First-principles data

A defect pair of H at an interstitial site and H at an interstitial site in baddeleyite-type hafnia (charge +1, spin 1/2, about C1 symmetry, nucleus: Hf with 7 O at 2.05 to 2.24 Å, 3.33 Å from the atom with the most spin) was studied in DD-PBE0 on HSE06 geometries (remark: this charge is never the stable one), where its net spin on the atom (in its Voronoi cell) equals 0.033 electrons. A defect pair of a substitutional Zn dopant and C at an interstitial site in diamond cubic silicon (charge -1, spin 1/2, about C2v symmetry, nucleus: C with 2 Si at 1.79 to 1.80 Å and 1 Zn at 1.94 Å, part of the defect and with the most spin) was studied in r2SCAN on HSE06 geometries (remark: a lower, rearranged state exists), where its net spin on the atom (in its Voronoi cell) equals 0.569 electrons. Within DD-PBE0 on HSE06 geometries, interstitial N in 3C-SiC in F-43m (3C polytype, charge +2, spin 1/2, about C2v symmetry, nucleus: Si with 4 C at 1.86 to 1.89 Å, 5.3 Å from the atom with the most spin, mean of 4 alike) is found to have a net spin on the atom (in its Voronoi cell) of 0.006 electrons. Zr on Si's site next to a vacancy of O in α-quartz SiO2 in P3221 (charge +1, spin 1/2, about C1 symmetry, nucleus: Si with 3 O at 1.58 to 1.59 Å, with the most spin) was studied in DD-PBE0 on HSE06 geometries (remark: this charge is never the stable one), where its net spin on the atom (in its Voronoi cell) equals 0.461 electrons.